half-Heusler TaRuSb by r2SCAN meta-GGA -> ρ 11.51 g cm⁻³, energy above the convex hull of competing phases -134 meV atom⁻¹, E_coh 6.06 eV per atom
tetragonal V₂Al (space group I4/mmm) by r2SCAN meta-GGA -> ρ 5.05 g cm⁻³, E_coh 4.54 eV per atom, DOS(E_F) 0.84 per eV per atom
monoclinic Zr₂NiAs (space group P2₁/m) by r2SCAN+rVV10 -> ρ 7.50 g cm⁻³, energy above the convex hull of competing phases -17 meV atom⁻¹, E_coh 5.93 eV per atom, DOS(E_F) 0.62 per eV per atom
L12 YbPd₃ by r2SCAN meta-GGA -> ρ 12.07 g cm⁻³, E_coh 4.32 eV per atom, DOS(E_F) 1.71 per eV per atom
Tl2MoF5 (space group C2/c) by r2SCAN+U -> ρ 6.88 g cm⁻³, energy above the convex hull of competing phases -43 meV atom⁻¹
BaTiN2 (space group P4/nmm) by r2SCAN meta-GGA -> ρ 5.55 g cm⁻³, energy above the convex hull of competing phases -117 meV atom⁻¹, E_coh 5.60 eV per atom
rhombohedral Bi₁₀Se₃ (space group R3̄m) by r2SCAN+rVV10 -> ρ 9.05 g cm⁻³, energy above the convex hull of competing phases 8 meV atom⁻¹, E_coh 2.74 eV per atom, DOS(E_F) 0.07 per eV per atom
orthorhombic Cu₂SiS₃ (space group Cmc2₁) by r2SCAN meta-GGA -> ρ 3.99 g cm⁻³, energy above the convex hull of competing phases 8 meV atom⁻¹, E_coh 4.10 eV per atom [lab value: density 3.81 g/cm³ (high-temperature form)]